* PtO2 [P63mc], interstitial Pt: r2SCAN+rVV10 with HSE06 band edges (remark: further charges may be stable) unpaired electron number in the q = +3 state 1, unpaired electron number in the q = +2 state 2, unpaired electron number in the q = +1 state 1, unpaired electron number in the q = 0 state 0.00
* triclinic Ba4F17La3 [P1, triclinic], Zr-on-La substitution, site 1a: 0.2 0.89 0.35: r2SCAN with HSE06 band edges unpaired electron number in the q = +1 state 0.00, unpaired electron number in the q = 0 state 1, unpaired electron number in the q = -1 state 0.00, unpaired electron number in the q = -2 state 1
* 4H-CSi [P6_3mc, hexagonal], Li-on-Si substitution, site 2a: 0 0 0: r2SCAN with HSE06 band edges (remark: further charges may be stable) unpaired electron number in the q = 0 state 3, unpaired electron number in the q = -1 state 2, unpaired electron number in the q = -2 state 1, unpaired electron number in the q = -3 state 0.00
* Ag3AsSe4 [Pmn21], As on Se's site, site 2a at 0 0.81 0.05: r2SCAN+rVV10 with HSE06 band edges (remark: further charges may be stable) unpaired electron number in the q = 0 state 1, unpaired electron number in the q = -1 state 0.00
* SrMgP3O2N5 [P21/c], N on O's site, site 4e at 0.21 0.09 0.13: r2SCAN with HSE06 band edges unpaired electron number in the q = 0 state 1, unpaired electron number in the q = -1 state 0.00
* orthorhombic C10H8N6Se2Zn [Cmce, orthorhombic], H monovacancy, at (x, y, z) = (0.11, 0.18, 0.06), Wyckoff 16g: r2SCAN+rVV10 with HSE06 band edges unpaired electron number in the q = +1 state 0.00, unpaired electron number in the q = 0 state 1, unpaired electron number in the q = -1 state 0.00
* 2H-AgAlO2, Eu-on-Ag substitution: r2SCAN with HSE06 band edges (remark: further charges may be stable) unpaired electron number in the q = +2 state 6, unpaired electron number in the q = +1 state 7, unpaired electron number in the q = 0 state 8
* zinc-blende Ge0.5Si0.5, As in an interstitial position: r2SCAN with HSE06 band edges unpaired electron number in the q = +1 state 0.00, unpaired electron number in the q = 0 state 1, unpaired electron number in the q = -1 state 0.00
* tetragonal AsOSbSr4 [I4mm, tetragonal], Li-on-Sr substitution, site 4b, x/a = 0, y/b = 0.5, z/c = 0.16: r2SCAN+rVV10 with HSE06 band edges (remark: further charges may be stable) unpaired electron number in the q = 0 state 1, unpaired electron number in the q = -1 state 0.00
* monoclinic ordered MgTe0.5Se0.5 [Cm, monoclinic], Mg interstitial: r2SCAN+rVV10 with HSE06 band edges (remark: further charges may be stable) unpaired electron number in the q = +2 state 0.00, unpaired electron number in the q = +1 state 1
* triclinic Bi4O7 [P-1, triclinic], N-on-O substitution, lattice site 2i, frac. coords [0.11, 0.91, 0.77]: r2SCAN with HSE06 band edges unpaired electron number in the q = +3 state 0.00, unpaired electron number in the q = +2 state 1, unpaired electron number in the q = +1 state 0.00, unpaired electron number in the q = -1 state 0.00
* orthorhombic BeCdSe2 [Pna2_1, orthorhombic], Se interstitial: r2SCAN with HSE06 band edges unpaired electron number in the q = +2 state 0.00, unpaired electron number in the q = +1 state 1, unpaired electron number in the q = 0 state 0.00, unpaired electron number in the q = -2 state 0.00
* KSb [P21/c], Te on Sb's site, site 4e at 0.32 0.6 0.29: r2SCAN+rVV10 with HSE06 band edges unpaired electron number in the q = +1 state 0.00, unpaired electron number in the q = 0 state 1, unpaired electron number in the q = -1 state 0.00
* monoclinic AsP [C2/m, monoclinic], Si-on-P substitution: r2SCAN+rVV10 with HSE06 band edges (remark: further charges may be stable) unpaired electron number in the q = +1 state 0.00, unpaired electron number in the q = 0 state 1
* orthorhombic BaNb2O6 [Pbam, orthorhombic], Ba monovacancy: r2SCAN with HSE06 band edges unpaired electron number in the q = +2 state 0.00, unpaired electron number in the q = +1 state 1, unpaired electron number in the q = 0 state 0.00, unpaired electron number in the q = -2 state 0.00
* MgO, Ti-on-Mg substitution: r2SCAN with HSE06 band edges unpaired electron number in the q = +2 state 0.00, unpaired electron number in the q = +1 state 1, unpaired electron number in the q = 0 state 2